{"formula": "Ca2Zn3", "sg": "Immm", "xc": "HSE06", "calculated band gap [eV]": 0.0}
{"formula": "RaI2Br2", "sg": "P1", "xc": "HSE06", "calculated band gap [eV]": 2.7}
{"formula": "BiInSb2Te6", "sg": "Pm", "case": "sheet, 1 layer thick", "xc": "HSE06+D3(BJ)", "calculated band gap [eV]": 0.6}
{"formula": "Sr2CaO3", "sg": "P-3m1", "case": "(10-10) surface, 12.3 Å film", "xc": "optB86b-vdW", "calculated band gap [eV]": 0.9}
{"formula": "Ba8Mg(100) slab", "sg": "I4/mmm", "case": "14.2 Å thick layer", "xc": "GGA-PBEsol", "calculated band gap [eV]": 0.0}
{"formula": "TiNb", "case": "(110) film, about 10 Å thick, with tantalum in place of the outermost niobium", "xc": "HSE06", "calculated band gap [eV]": 0.0}
{"formula": "InGaNSb(100) slab", "sg": "Pmn2_1", "case": "7.6 Å thick layer", "xc": "HISS", "calculated band gap [eV]": 1.7}
{"formula": "Sc3Pd2", "sg": "P4/mbm", "xc": "HSE12", "calculated band gap [eV]": 0.0}
{"formula": "Pb7Sn2", "sg": "P-31m", "xc": "LAK", "calculated band gap [eV]": 0.0}
{"formula": "Sc5ZrIn4", "sg": "P4/mmm", "case": "(110) surface, 7.0 Å film", "xc": "HSE12s", "calculated band gap [eV]": 0.0}
{"formula": "V6Cr2Mo3In", "sg": "Immm", "xc": "vdW-DF3-opt2", "calculated band gap [eV]": 0.0}
{"formula": "VCr7(100) slab", "sg": "I4/mmm", "case": "8.0 Å thick layer", "xc": "GGA-PBEsol", "calculated band gap [eV]": 0.0}
{"formula": "K3Ag3Sb2", "sg": "R-3m", "xc": "DD-RSH-CAM", "calculated band gap [eV]": 2.0}
{"formula": "YFeAl4(001) slab", "sg": "Pmma", "case": "13.3 Å thick layer", "xc": "GGA-PBEsol", "calculated band gap [eV]": 0.0}
{"formula": "D022 VPd3(100) slab", "sg": "I4/mmm", "case": "5.7 Å thick layer", "xc": "BLYP", "remark": "not the ground state", "calculated band gap [eV]": 0.0}
{"formula": "La2Zr2O5Te2", "sg": "I4/mmm", "xc": "HISS", "calculated band gap [eV]": 2.2}
{"formula": "In4AlP4Sb", "sg": "Imm2", "xc": "r2SCAN+D4+SOC", "calculated band gap [eV]": 0.6}
{"formula": "ZrNb2C3(010) slab", "sg": "Immm", "case": "6.8 Å thick layer", "xc": "optB88-vdW", "calculated band gap [eV]": 0.0}
{"formula": "Ca2CdSb2(100) slab", "sg": "Cmc2_1", "case": "9.2 Å thick layer", "xc": "PBEsol+D3(BJ)", "calculated band gap [eV]": 0.7}
{"formula": "Nb3Si2(100) slab", "sg": "P4/mbm", "case": "13.4 Å thick layer", "xc": "HSE06", "calculated band gap [eV]": 0.0}
{"formula": "CdSnAs2", "sg": "Fdd2", "experimental value": "CdSnAs2 (chalcopyrite, I-42d): band gap 0.26 eV (0 K)", "xc": "optB86b-vdW", "calculated band gap [eV]": 0.0}
{"formula": "InTaO4", "sg": "Cmmm", "case": "(100) surface, 13.5 Å film", "xc": "HSE06", "calculated band gap [eV]": 2.3}
{"formula": "Pb6S2Te3Se", "sg": "Cm", "xc": "HSE06", "calculated band gap [eV]": 0.9}
{"formula": "IrAl3", "sg": "P42/mnm", "case": "(100) surface, 9.8 Å film", "xc": "r²SCAN", "calculated band gap [eV]": 0.0}